Computed values

Q: What does rev-vdW-DF2//r2SCAN+rVV10 give for the reaction 1/2 H2(g) → H(surface) on initially bare cubic TaN(100), after adsorbing 1.3 H per nm² (0.77 nm² cell) (remark: not checked against measurements; the starting surface has a lower form)?
A: The ΔE$_r$ averaged over coverage from 0 to this value is -0.34 eV.

Q: What does DD-r2SCAN give for C on the Si site complexed with an O vacancy defect in low quartz (SiO$_2$) (net spin 1 μB at charge +1 and 0 μB at charge 0, in a metastable form at charge 0) (remark: one charge is never the lowest (negative U); such values missed their lab check)?
A: The Franck–Condon energy E$_{FC}$ in final charge state +1, from the ground-state geometry of initial charge state 0 is 3.98 eV and the Franck–Condon energy E$_{FC}$ in final charge state 0, from the ground-state geometry of initial charge state +1 is 3.07 eV.

Q: What does rev-vdW-DF2//r2SCAN+rVV10 give for MeOH adsorbed on AlN(10-10), with one OH on each top Al and one H on each top N (coverage 1.08 per nm², intact) (remark: not checked against measurements; the surface is metastable, as it has a lower form)?
A: The E$_{slab}$+ads − E$_{slab}$ − E$_{ads}$,free is -0.63 eV.

Task: estimate the rev-vdW-DF2 on r2SCAN+rVV10 geometries result for an isolated O$_2$ molecule on unsupported graphene with a V$_6$ pore (one hexagon removed) terminated by 6 H atoms, one per edge atom (at the transition state for passing through).
Answer: total magnetic moment 1.8 μ_B

Task: estimate the r2SCAN+rVV10//rev-vdW-DF2 result for AlH(N(CH3)2)2 adsorbed on Al/Cu-terminated θ-CuAl2(101) (remark: the same calculation in rev-vdW-DF2 missed its lab check on binding energies).
Answer: harmonic-oscillator adsorption free energy at 10 Pa, 200 °C -1.15 eV, harmonic-oscillator adsorption free energy at 10 Pa, 300 °C -0.84 eV and harmonic-oscillator adsorption free energy at 10 Pa, 400 °C -0.53 eV

Q: What does harmonic transition-state theory on rev-vdW-DF2 give for the reaction H2* → 2 H* on Ni-terminated δ-Ni2Si(100) (axes b < a < c) precovered with 11.5 H per nm² (1.05 nm² cell) (remark: this method missed its lab check on clean surfaces' barriers)?
A: The log10 of the forward rate constant in s⁻¹ at 200 °C is 8.2, the log10 of the forward rate constant in s⁻¹ at 300 °C is 9.0, the log10 of the forward rate constant in s⁻¹ at 400 °C is 9.5, the log10 of the reverse rate coefficient in s⁻¹ per surface site at 300 °C, for unit coverages of the reacting species is 13.1 and the log10 γ (reaction probability per gas-phase collision with the surface, no blocking by the layer, 300 °C) is -3.9.

Q: What does r2SCAN give for an O atom (bonded to 1 Ga and 2 Zn; 3.78 Å from the defect) at interstitial H (charge +1; as a hydroxyl; nearest metals Zn at 2.2 Å, Zn at 2.5 Å, Ga at 2.7 Å, Zn at 2.7 Å and Ga at 2.8 Å) in a-Ga-Zn-O (cation ratio Ga:Zn = 1:1) (remark: such values missed their lab check; a learned potential made the glass; includes a lasting rearrangement of the glass; the sign means little, as η is near 1)?
A: The C_Q(¹⁷O) is -4.82 MHz and the EFG tensor asymmetry is 0.99.

Q: What does r2SCAN-D4//ωB97X-D3(BJ) give for the gas-phase dissociative ionization e⁻ + TeMe(OtBu) → Te(OtBu) + CH3⁺ + 2 e⁻ (remark: not checked against measurements)?
A: The minimum energy thermochemically required for the reaction at 0 K is 12.18 eV.

Task: estimate the PBEsol on rescaled r2SCAN geometries result for a freestanding (110) thin film (t = 1.21 nm) of Rh in No. 225 (9 atomic layers, with 9.8 H atoms/nm² adsorbed in an ordered layer on the top face) (remark: this method missed its lab check on elements' work functions).
Answer: (Φ$_{top}$ + Φ$_{bottom}$)/2 5.16 eV

Task: estimate the HSE06 result for W on the Hf site complexed with Zr on the Hf site in m-HfO$_2$ (charge 0, spin 1, about C1 symmetry, nucleus: O with 1 W at 2.13 Å and 3 Hf at 2.14 to 2.25 Å, 2.13 Å from the atom with the most spin).
Answer: ¹⁷O hyperfine coupling (A$_{xx}$ + A$_{yy}$ + A$_{zz}$)/3 -0.30 MHz, ¹⁷O anisotropic hfi parameter (A∥ − a)/2 -2.63 MHz, ¹⁷O C$_Q$ -1.94 MHz, asymmetry parameter of the electric-field-gradient (EFG) tensor 0.33, Voronoi spin population of the atom 0.057 electrons and PAW-sphere p spin population of the atom 0.013 electrons

Task: estimate the r2SCAN result for an O atom (bonded to 2 In and 1 Zn; to 2 In and 2 Zn without the defect; 3.19 Å from the defect) at an O vacancy (charge +2; the missing O was bonded to 2 In and 2 Zn; nearest metals Zn at 2.1 Å, In at 2.2 Å, In at 2.4 Å, Zn at 3.1 Å and In at 3.8 Å) in amorphous 3:1:1 indium-gallium-zinc oxide (remark: not checked against measurements; a learned potential made the glass; without the cell's charged background, about 0.2 eV higher per unit of positive charge; with the core hole its sign may differ).
Answer: initial-state oxygen 1s core-electron binding energy minus its mean value in the film without defects -0.50 eV and initial-state O 1s core-level shift (CLS) from the same atom's binding energy in the pristine structure -0.74 eV

Task: estimate the HSE06 (partly with r2SCAN force constants) + T-matrix and Boltzmann transport result for Fe on the In site in GaInZnO$_4$ in No. 160 (ordered model, charge +2, 3 unpaired electrons, no free-carrier scattering, 1e20 defects/cm³) (remark: the same calculation in r2SCAN missed its lab check on dopants that give free carriers; the defect's scattering is probably a little low; leaves out scattering by the defect's spin or reorientation; the change in the bonds probably reaches beyond the atoms calculated; the real, disordered material conducts heat much less well).
Answer: lattice contribution to the thermal conductivity in the c direction at room temperature 15.1 W/(m·K)